Simulation summary

(001)-oriented ScLiTe4 surface (space group P21/c), 7.0 Å film / PBEsol / surface energy σ: 0.19 J m-2
(100)-oriented LuLaO3 surface (space group Pnma), 11.8 Å film / PET-MAD-S 1.6+D3(BJ) (machine-learned potential) / surface energy σ: 1.43 J m-2
(11-20)-oriented ordered K2Se0.5Te0.5 surface (space group R-3m), 5.6 Å film / PBEsol / surface energy σ: 0.22 J m-2
ZrSiTe (space group P4/nmm), (100) surface, 9.2 Å film / rSCAN (remark: doubtful: it includes the strain energy of another functional's geometry) / surface energy σ: 1.49 J m-2
(001)-oriented thenardite-type Ag2SO4 surface, 6.1 Å film / MACE-MPA-0 (machine-learned potential) / surface energy σ: 0.25 J m-2
ferroelectric LiNbO3 (space group R3c), (11-20) surface, 10.3 Å film / r²SCAN+rVV10 / surface energy σ: 1.40 J m-2
(11-20)-oriented CuCaP surface (space group P63/mmc), 8.1 Å film / PBE / surface energy σ: 1.05 J m-2
(001)-oriented Bi2Sn2Ni3 surface (space group C2/m), 10.4 Å film / PET-OMat-S (machine-learned potential) / surface energy σ: 0.53 J m-2
(0001)-oriented β-Si3N4 surface (space group P63/m), 4.4 Å film / PBEsol / surface energy σ: 3.03 J m-2 [experiment: Si3N4 (phase not stated): mean surface energy = 1.8 J/m² (clean powder)]
(0001)-oriented α-quartz-type BeF2 surface, 10.4 Å film / PBE (remark: doubtful: it includes the strain energy of another functional's geometry) / surface energy σ: 1.14 J m-2
(110)-oriented CsCl-type AgSc surface, 9.7 Å film / PET-OMat-S (machine-learned potential) / surface energy σ: 1.02 J m-2
(110)-oriented rocksalt SrTe surface, 11.7 Å film / PBE (remark: doubtful: it includes the strain energy of another functional's geometry) / surface energy σ: 0.58 J m-2